When IrWO5 (Amm2) is calculated with r²SCAN, the density of states within about 0.2 eV of the Fermi level is 0.239 states/eV per atom.